Computed values

| formula | space group | system | method | remark | result |
|---|---|---|---|---|---|
| HgS | Pmn2<sub>1</sub>, #31 | substitutional Ga on the Hg site (Ga<sub>Hg</sub>) (4-fold site), sublattice concentration 1/12 | HSE06+D3(BJ) | doubtful: it includes the strain energy of another functional's geometry | substitutional energy -0.73 eV |
| CaAg<sub>2</sub>Sn<sub>2</sub> | Fmmm, #69 | - | GGA-PBEsol | - | electronic density of states near the Fermi level (within about 0.4 eV) 0.360 states/eV per atom |
| MgScZn<sub>3</sub> | Cmcm, #63 | - | GGA-PBEsol | - | volume 17.0 Å³ per atom |
| Ge<sub>5</sub>SnSiC | Cm, #8 | - | r²SCAN | - | theoretical E<sub>gap</sub> 0.00 eV |
| PtPd3Ni4 | C2/m | Zn substituting for Pd (next to 8 Ni and 4 Pd), 1 in 12 | GGA-PBEsol | doubtful: it relaxed to a cell whose proportions differ from the given one's by over 8% | electronic density of states near the Fermi level (within about 0.4 eV) 1.463 states/eV per atom; spin polarization ratio near the Fermi energy -47.31 %; total spin magnetic moment of the cell 15.23 μ_B; highest spin magnetic moment among all atomic sites 0.747 μ_B |
| VOF<sub>2</sub> | Pnn2, #34 | substitutional N on the O site (N<sub>O</sub>), sublattice concentration 1/8 | optPBE-vdW | - | total spin magnetic moment of the cell 7 μ_B; highest spin magnetic moment among all atomic sites 1.011 μ_B |
| InBiO<sub>4</sub>(010) slab | Cmmm, #65 | 10.6 Å thin film | LDA | doubtful: the gap is so narrow that the bands may be crossed or inverted | theoretical E<sub>gap</sub> 0.02 eV |
| CoPt2Ni2Si4 | P3m1 | (11-20) surface, 3.9 Å film | HSE | doubtful: it includes the strain energy of another functional's geometry | E<sub>surf</sub> 1.49 J m-2 |
| Ga2S3 | Cmc21 | sheet, 2 layers | HISS | doubtful | electron band mass 0.55 m0 |
| V<sub>2</sub>MnPd<sub>6</sub> | C2/m, #12 | - | LDA (VWN) | - | electronic density of states near the Fermi level (within about 0.2 eV) 0.958 states/eV per atom; spin polarization ratio near the Fermi energy -17.42 %; highest spin magnetic moment among all atomic sites 3.559 μ_B |
| Y2RhPd | P4/mmm | neutral Y vacancy, 32-atom cell | r2SCAN+SOC | - | electronic density of states near the Fermi level (within about 0.4 eV) 0.514 states/eV per atom |
| CoPdSb<sub>2</sub> | P-3m1, #164 | - | HSE | - | electronic density of states near the Fermi level (within about 0.4 eV) 0.434 states/eV per atom |